Computed values

When niobium diffusion by exchange with a vacancy in Mo2C (Pbcn) (replacing molybdenum, paired with a molybdenum vacancy, with a < c < b) is calculated with DFT (r2SCAN), the Bader charge on Nb in the most stable configuration is 1.30 e, the magnetic moment of Nb in the lowest-energy state is 0 μ_B, the ΔV_rel (ground state) is -2.1 Å³ and the nearest niobium-carbon separation in the lowest-energy state is 2.14 angstrom.

When niobium at the molybdenum position in MoSi2 (I4/mmm) is calculated with DFT (r2SCAN), the partial charge on niobium from Bader analysis is 0.75 e, the μ(Nb) is 0 μ_B, the trace of the relaxation volume tensor is 3.4 Å³, the d_min(Nb-Si) is 2.62 angstrom and the d_min(Nb-Mo) is 3.22 angstrom.

When Nb on Si's site in Mo3Si (Pm-3n) is calculated with DFT (r2SCAN), the partial charge on niobium from Bader analysis is 0.67 e, the μ(Nb) is 0 μ_B, the trace of the relaxation volume tensor is 8.2 Å³ and the d_min(Nb-Mo) is 2.79 angstrom.

When niobium hopping between interstitial positions in TaC (Fm-3m) is calculated with DFT (r2SCAN), the Bader charge on Nb at the saddle point is 1.07 e, the Nb magnetic moment at the saddle point is 0 μ_B, the relaxation volume at the saddle point is 28.5 Å³, the closest Nb-C contact in the saddle-point configuration is 1.99 angstrom and the closest Nb-Ta contact in the saddle-point configuration is 2.34 angstrom.

When niobium at the molybdenum position in MoP (P-6m2) is calculated with DFT (r2SCAN), the partial charge on niobium from Bader analysis is 1.27 e, the μ(Nb) is 0 μ_B, the trace of the relaxation volume tensor is 3.0 Å³, the d_min(Nb-P) is 2.48 angstrom and the d_min(Nb-Mo) is 3.20 angstrom.

When interstitial Nb in amorphous Hf41Si11N48 (geometry-optimized from the largest cavities, site average) is calculated with DFT (r2SCAN) (remark: a learned potential made the glass), the Bader effective charge of Nb at its stable site, positive for electron loss is 1.09 e, the volume assigned to niobium at rest by Bader partitioning of the charge density is 15.7 Å³, the magnetic moment on Nb at its relaxed site is 0 μ_B and the distance from Nb to its nearest neighbor at rest is 2.15 angstrom.

When substitutional Nb on the Ti site in amorphous TiSi (site-averaged) is calculated with DFT (r2SCAN) (remark: a learned potential made the glass), the Bader partial charge of niobium is 0.67 e, the Bader volume of Nb is 16.1 Å³, the Nb magmom is 0 μ_B and the shortest interatomic distance from Nb is 2.59 angstrom.

We ran DFT (r2SCAN) on niobium at the titanium position in Al3Ti (I4/mmm) and found that its partial charge on niobium from Bader analysis is -0.41 e, its μ(Nb) is 0 μ_B, its trace of the relaxation volume tensor is 0.5 Å³ and its d_min(Nb-Al) is 2.72 angstrom.

When the magnesium–niobium complex (Mg_Ti–Nb_Ti) in tetragonal TiSrO3 (I4/mcm) (charge -1, atom: Nb with 6 O at 1.90 to 2.01 Å, part of the defect) is calculated with DFT (r2SCAN), the ground-state Bader charge of Nb is 2.78 e.